{"formula": "N2H4* dissociation to NH2NH* and H* on the Mo(110) surface at a Cp precoverage of 1.7 nm⁻²", "case": "surface cell area 1.75 nm²", "xc": "optB88-vdW//rev-vdW-DF2", "remark": "the same calculation in rev-vdW-DF2 missed its lab check on clean surfaces' barriers", "activation barrier from the adsorbed reactant [eV]": 0.51, "reverse activation barrier from the separately adsorbed products [eV]": 1.80}
{"formula": "Si2N2O", "sg": "Cmc21", "case": "N on O's site next to O on N's site, charge 0, C1 symmetry, local vibrational mode: the 2nd highest of 2, in a phonon gap", "xc": "DFT (r2SCAN)", "remark": "its lab check passed, but had no case like this; may lie within the host's longitudinal optical band", "harmonic wavenumber [cm-1]": 803, "harmonic wavenumber (¹⁵N in place of ¹⁴N at the defect's N) [cm-1]": 800, "harmonic wavenumber (¹⁸O in place of ¹⁶O at the defect's O) [cm-1]": 799}
{"formula": "initially clean Cu(111) after adsorption of 13.7 F atoms per nm²", "case": "removal of one surface atom as Cu(g), 0.66 nm² surface cell", "xc": "rev-vdW-DF2//r²SCAN+rVV10", "remark": "not checked against measurements; a rebuilt layer, which a real surface needn't reach; an upper bound", "removal energy (at the easiest site found, with any ligands taken from the surface) [eV]": 3.83}
{"formula": "AlTi", "sg": "P4/mmm, tetragonal", "case": "C bound to the Al vacancy, C adjacent to 4 Ti and 1 Al, including the cost of creating the vacancy, CH4 as C source with H2 as by-product, elemental reservoir for the removed Al", "xc": "DFT (r2SCAN)", "remark": "not checked against measurements; run without spin, though r2SCAN would give the crystal moments", "solution energy (without zero-point energy) [eV]": 3.43, "solution energy (with zero-point energy) [eV]": 2.87}
{"formula": "model SiOCH: methylated a-SiO2, 2.8 Si-CH3 nm⁻², 1.4 OH nm⁻²", "case": "inhibitor layer of benzotriazole (bound by benzotriazole + OH* → C6H4N3* + H2O), 1.45 nm² supercell", "xc": "ωB97M-V//r²SCAN+rVV10", "remark": "r2SCAN+rVV10 missed its lab check on layers' densities and losses; another form might fill its gaps; one patch of a glass that a learned potential made; the full layer is unfavourable at 200 °C and 100 Pa; the slab may have a lower form; this layer may not form", "saturation coverage (until sites run out or further molecules gain over 0.5 eV less than the first) [molecules per nm²]": 0.7}
{"formula": "a-Si3N4 with 4.3 NH2/nm² and 4.3 NH/nm²", "case": "RuO4 adsorbed on a full inhibitor layer of octylphosphonic acid (bound by OctPO3H2 + NH2* → PC8H18O3* + NH3; 4.3 per nm²), 1.16 nm² supercell", "xc": "r²SCAN+rVV10", "remark": "one patch of a glass that a learned potential made; the slab has a lower form", "shortest distance from the molecule's Ru to an inhibitor's H [Å]": 3.06, "height of the precursor's Ru above the undisturbed layer's top heavy atom [Å]": -1.3, "net Bader charge of the adsorbed molecule [e]": -0.07}
{"formula": "TiSi2", "sg": "Cmcm, orthorhombic", "case": "vacant Si site (Va_Si), Wyckoff site with 4 equivalent positions per conventional cell, point symmetry m2m, lowest such form identified", "xc": "r²SCAN + dilute-defect thermodynamics with r²SCAN vibrations", "remark": "this method missed its lab check on diffusion in compounds", "log10 of the equilibrium concentration per lattice site at 400 °C (stoichiometric crystal)": -6.5, "log10 of the equilibrium concentration per lattice site at 400 °C (0.2 at.% excess Si)": -8.7, "log10 of the equilibrium concentration per lattice site at 400 °C (0.2 at.% excess Ti)": -2.3}
{"formula": "R-type H-MoTe2 homobilayer with AbA BcB registry", "case": "under a normal load of 4 GPa, stacking sequence read from the bottom, uppercase = anion", "xc": "DFT-LDA", "remark": "not checked against measurements", "valence band maximum relative to the vacuum above [eV]": -4.666, "conduction band minimum relative to the vacuum above [eV]": -4.156}
{"formula": "SiBr3CH3* → SiBr2CH3* + Br* on the Si-terminated Mo3Si(110) surface", "xc": "r²SCAN+rVV10//rev-vdW-DF2", "remark": "the same calculation in rev-vdW-DF2 missed its lab check; an adsorbed state has a lower form, perhaps behind a barrier; DFT didn't follow the whole path", "activation barrier from the adsorbed reactant [eV]": 0.27}
{"formula": "amorphous 10:1:1 indium-gallium-zinc oxide", "case": "O atom (bonded to 3 In; 2.87 Å from the defect) at an O vacancy (charge 0; the missing O was bonded to 4 In; nearest metals In at 2.0 Å, In at 2.0 Å, In at 2.5 Å, In at 3.0 Å and Zn at 3.4 Å)", "xc": "DFT (r2SCAN)", "remark": "such values missed their lab check; a learned potential made the glass; it may ionize in a larger cell", "quadrupole coupling C_Q of ¹⁷O [MHz]": 4.86, "field-gradient asymmetry η": 0.65}
{"formula": "rutile cell of 8 TiO2 formula units with 1 Ti replaced with Mg and 1 O atom removed", "case": "fully strained (110) epilayer on IrO2, lowest-energy configuration sampled, SG P1, axes as in ideal rutile, a ≤ b", "xc": "DFT-LDA", "remark": "the same calculation in PBEsol on the r2SCAN+rVV10 structure missed its lab check; for one orientation of the dopants", "optical permittivity along a": 6.24, "optical permittivity along b": 6.31, "optical permittivity along c": 6.66}
{"formula": "bixbyite In2O3", "case": "interstitial H (H_i), in the q = +1 charge state", "xc": "DFT (r2SCAN)", "distance from H to O (the 3rd to 4th nearest O) [Å]": 2.57, "stretching force constant between H and O (the 3rd to 4th nearest O) [eV/Å²]": -0.4, "distance from H to In (the 2nd nearest In) [Å]": 2.57, "stretching force constant between H and In (the 2nd nearest In) [eV/Å²]": 1.8, "distance from H to In (the 3rd nearest In) [Å]": 2.60, "stretching force constant between H and In (the 3rd nearest In) [eV/Å²]": 1.7}
{"formula": "removal of NH2 from gaseous InCl2(NH2) to leave InCl2", "xc": "ωB97M-V//ωB97X-D3(BJ)", "remark": "not checked against measurements", "bond dissociation energy at 0 K [eV]": 2.95}
{"formula": "amorphous In-Ga mixed oxide with a molar In-to-Ga ratio of 3:1", "case": "O atom (bonded to 2 In and 2 Ga at 1.90 to 2.19 Å), quenched structure 1, no defects", "xc": "LAK on r²SCAN geometries", "remark": "such values missed their lab check; a learned potential made the glass", "quadrupole coupling C_Q of ¹⁷O [MHz]": 2.24}
{"formula": "O(2×2)/Ru(0001) surface with hcp-site O at 1/4 ML coverage", "case": "intact adsorbed tBuCOOH, surface coverage 0.99 nm⁻²", "xc": "r²SCAN on r²SCAN+rVV10 geometries", "work function with the adsorbate [eV]": 4.33}
{"formula": "SiH(a) → H(a) + Si(a) on the NbSi2(10-12) surface terminated by Si", "xc": "optB88-vdW//rev-vdW-DF2", "remark": "the same calculation in rev-vdW-DF2 missed its lab check", "activation barrier from the adsorbed reactant [eV]": 0.79}
{"formula": "4H-SiC", "case": "B on the C site paired with B on the C site (B_C–B_C), 4H polytype, charge -1, spin 1/2, on the quasi-cubic site of C and the quasi-cubic site of C, about Cs symmetry, nucleus: C with 4 Si at 1.84 to 1.89 Å, 3.1 Å from the atom with the most spin", "xc": "hybrid DFT (HSE06)", "isotropic ¹³C hyperfine coupling a [MHz]": 1.12, "axial ¹³C hyperfine coupling b (A∥ = a + 2b) [MHz]": 1.85, "net spin on the atom (in its Voronoi cell) [electrons]": 0.017, "net s spin on the atom (in its PAW sphere) [electrons]": 0.001, "net p spin on the atom (in its PAW sphere) [electrons]": 0.011}
{"formula": "elementary step CHC(CF3)O* + O* → CC(CF3)O* + OH* on Rh(211)", "xc": "harmonic transition-state theory on RPBE//rev-vdW-DF2", "log10 of the forward rate constant in s⁻¹ (200 °C, per site at unit coverages)": 3.3, "log10 of the forward rate constant in s⁻¹ (300 °C, per site at unit coverages)": 5.0, "log10 of the forward rate constant in s⁻¹ (400 °C, per site at unit coverages)": 6.1, "log10 of the backward rate constant in s⁻¹ (300 °C, per site at unit coverages)": 0.3}
{"formula": "2H-WS2:P (P63/mmc, [P] = 3.7×10²⁰ cm⁻³, 1% of S sites)", "case": "bulk layered material, ordered neutral dopants, lattice constants fixed at pristine r2SCAN+rVV10 values, SOC neglected", "xc": "r²SCAN on r²SCAN+rVV10 geometries", "remark": "not checked against measurements", "shift of the valence band edge on doping (aligned at the host's cores) [eV]": 0.052, "spectral weight kept by the valence band edge [%]": 96, "share of the valence band edge on P [%]": 2.0, "shift of the conduction band edge on doping (aligned at the host's cores) [eV]": 0.015, "spectral weight kept by the conduction band edge [%]": 99, "share of the conduction band edge on P [%]": 0.1}
{"formula": "gas-phase reaction Mg(SMe)2 → Mg(SMe) + SMe", "xc": "a collision-limit estimate on ωB97M(2)//PBE0-D3(BJ)", "remark": "not checked against measurements", "log10 of an upper bound on the high-pressure rate constant in s⁻¹ (200 °C)": -15.2, "log10 of an upper bound on the high-pressure rate constant in s⁻¹ (300 °C)": -9.3, "log10 of an upper bound on the high-pressure rate constant in s⁻¹ (400 °C)": -5.2}
{"formula": "an isolated pair of neutral Be and W atoms", "case": "lowest electronic state found, relative to the separate atoms", "xc": "scalar-relativistic ωB97M-V", "remark": "not checked against measurements; lacks spin-orbit coupling, which matters here", "interaction energy (1.3 Å apart) [eV]": 9.915, "interaction energy (1.4 Å apart) [eV]": 6.501, "interaction energy (1.5 Å apart) [eV]": 4.231, "interaction energy (1.6 Å apart) [eV]": 2.718, "interaction energy (1.8 Å apart) [eV]": 0.729, "interaction energy (2 Å apart) [eV]": -0.590}
{"formula": "splitting of a free SnF2Br molecule into neutral SnFBr and F fragments", "xc": "CCSD(T)//ωB97X-D3(BJ)", "remark": "not checked against measurements", "bond dissociation energy at 0 K [eV]": 2.81}
{"formula": "gas-phase reaction SiCl3(CH2CH2CH3) + Si(NH2)3 → SiCl2(CH2CH2CH3) + SiCl(NH2)3", "case": "second reactant: a molecular model of a K centre, which is a threefold Si with an unpaired electron; surface modeled: silicon nitride", "xc": "ωB97X-D3(BJ)", "reaction entropy at 298 K and 1 bar [J/(mol K)]": 3.8, "zero-point contribution to the reaction enthalpy [kJ/mol]": 2.9}
{"formula": "B2 NiAl", "sg": "Pm-3m", "case": "r2SCAN structure", "xc": "HSE06 + Boltzmann transport with a constant mean free path", "remark": "the same calculation in r2SCAN missed its lab check", "apparent carrier density from the size of the mean Hall coefficient at 295 K [×10²² cm⁻³]": 10.8, "Hall mobility at 295 K per nm of mean free path [cm²/(V s)]": 0.796}